Simulation summary

| Formula | Space group | System | Functional | Remark | Overall reaction energy per atom removed [eV] |
|---|---|---|---|---|---|
| β-ZrF4(100) carrying one extra ZrF4 formula unit | - | reaction Zr* + 4 F* + 3 Si(CH3)3(OCH3)(g) → ZrF(OCH3)3(g) + 3 SiF(CH3)3(g) at the added Zr atom (originally bonded to 6 F), 1.54 nm² cell | rev-vdW-DF2//r2SCAN+rVV10 | r2SCAN+rVV10 missed its lab check on which materials etch | 1.09 |
| fluorinated m-ZrO2(-111) with 18.0 F/nm² | - | reaction Zr* + 4 F* + 4 Zn(C2H5)2(g) → Zr vacancy + Zr(C2H5)4(g) + 4 ZnF(C2H5)(g) at a top Zr atom (originally bonded to 6 F; already out on the surface, 6.4 Å from its lattice site), in a rebuilt form of the surface, 1.33 nm² cell | HSE06-D3(BJ)//r2SCAN+rVV10 | r2SCAN+rVV10 missed its lab check on which materials etch; the surface has many rebuilt forms, and lower ones may exist; the surface is metastable, as it has a lower form | 7.43 |
| pristine anatase TiO2(101) | - | reaction Ti* + 4 Htfac(g) → Ti vacancy holding 4 H + Ti(tfac)4(g) (tfac = trifluoroacetylacetonate) at a top Ti atom (originally bonded to 5 O), 1.55 nm² cell | RPBE//r2SCAN+rVV10 | r2SCAN+rVV10 missed its lab check on which materials etch | 0.79 |
| (110) NiF2 | - | reaction Ni* + 2 F* + 2 CH3OH(g) → Ni vacancy + Ni(OCH3)2(g) + 2 HF(g) at a top Ni atom (originally bonded to 5 F), 1.20 nm² cell | RPBE//r2SCAN+rVV10 | r2SCAN+rVV10 missed its lab check on which materials etch | 2.86 |
| hexacoordinate site on the (01-12) face of GaF3 | - | reaction Ga* + 3 F* + 3 CH3OH(g) → Ga vacancy + Ga(OCH3)3(g) + 3 HF(g) at a top Ga atom (originally bonded to 6 F), 2.01 nm² cell | rev-vdW-DF2//r2SCAN+rVV10 | r2SCAN+rVV10 missed its lab check on which materials etch | 4.36 |
| α-AlF3(01-12) at its sixfold-coordinated site | - | reaction Al* + 3 F* + Zn(C2H5)2(g) → Al vacancy + AlF2(C2H5)(g) + ZnF(C2H5)(g) at a top Al atom (originally bonded to 6 F), 1.92 nm² cell | HSE06-D3(BJ)//r2SCAN+rVV10 | r2SCAN+rVV10 missed its lab check on which materials etch | 5.82 |
| ScF3(100) at its fivefold site | - | reaction Sc* + 3 F* + 2 Hacnac(g) → Sc vacancy + ScF(acnac)2(g) + 2 HF(g) (acnac = 4-iminopent-2-en-2-olate) at a top Sc atom (originally bonded to 5 F), 1.62 nm² cell | HSE06-D3(BJ)//r2SCAN+rVV10 | r2SCAN+rVV10 missed its lab check on which materials etch; includes a rearrangement of the surface; the vacancy's form may be peculiar to r2SCAN+rVV10 | 5.11 |
| non-crystalline HfOF2 | - | reaction Hf* + 4 F* + CO(g) → Hf vacancy + HfF4(CO)(g) at a top Hf atom (originally bonded to 6 F), 1.39 nm² cell | RPBE//r2SCAN+rVV10 | not checked against measurements; one site of one small amorphous model | 0.65 |
| bulk solid phase of LaCl3 | P63/m | etch reaction LaCl3(s) + en(g) → LaCl3(en)(g) (en = ethylenediamine) | HSE06-D3(BJ)//r2SCAN+rVV10 | only r2SCAN+rVV10 has a lab check's verdict | 1.54 |
| β-PbF2 (111) surface | - | reaction Pb* + 2 F* + C2H6(g) → Pb vacancy + PbF(C2H5)(g) + HF(g) at a top Pb atom (originally bonded to 7 F), 1.35 nm² cell | rev-vdW-DF2//r2SCAN+rVV10 | r2SCAN+rVV10 missed its lab check on which materials etch; may include a rearrangement of the surface; the vacancy's form may be peculiar to r2SCAN+rVV10 | 4.93 |
| fluorinated bixbyite Y2O3(111), with 3.1 F per nm² | - | reaction Y* + 3 F* + 2 CH3OH(g) → Y vacancy + YF(OCH3)2(g) + 2 HF(g) at a top Y atom (originally bonded to 3 O and 3 F), 1.94 nm² cell | r2SCAN+rVV10 | this method missed its lab check on which materials etch | 9.90 |
| (111) CaF2 | - | reaction Ca* + 2 F* + 2 CO(g) → Ca vacancy + CaF2(CO)2(g) at a top Ca atom (originally bonded to 7 F), 1.52 nm² cell | ωB97M-V//r2SCAN+rVV10 | not checked against measurements | 6.03 |